At the revPBE level, a (001) film of elemental lead (about 7 Å thick, with Ge for the outermost Pb) (remark: doubtful) shows an electronic DOS in a window of about ±0.2 eV centered on the Fermi energy of 0.439 states/eV per atom.
According to DFT (PBEsol), an orthorhombic platinum monosilicide(001) slab (5.9 Å film) has an electronic DOS in a window of about ±0.2 eV centered on the Fermi energy of 0.543 states/eV per atom.
According to DFT (PBE), a CoTiSi(001) slab (Pnma, orthorhombic) (13.8 Å film) has an electronic DOS in a window of about ±0.2 eV centered on the Fermi energy of 1.054 states/eV per atom.
According to DFT (PBEsol), a face-centered cubic metallic silver(001) slab (10.3 Å film) has an electronic DOS in a window of about ±0.2 eV centered on the Fermi energy of 0.257 states/eV per atom.
According to DFT (PBEsol), NiPtSi2 (Pmc21, orthorhombic) has an electronic DOS in a window of about ±0.2 eV centered on the Fermi energy of 0.231 states/eV per atom.
According to PBE+D3(BJ), InBP2 (R3m, rhombohedral) has an electronic DOS in a window of about ±0.2 eV centered on the Fermi energy of 0.088 states/eV per atom.
According to DFT-LDA, a sheet of 1T-chromium ditelluride (4 layers) has an electronic DOS in a window of about ±0.2 eV centered on the Fermi energy of 0.624 states/eV per atom, a spin polarization near the Fermi level of 52.30 % and a largest on-site spin moment of 2.550 μ_B.
According to DFT (PBE), HfZrN2 (R-3m) has an electronic DOS in a window of about ±0.2 eV centered on the Fermi energy of 0.307 states/eV per atom and an avg. Fermi velocity vF of 8.504 10⁵ m/s.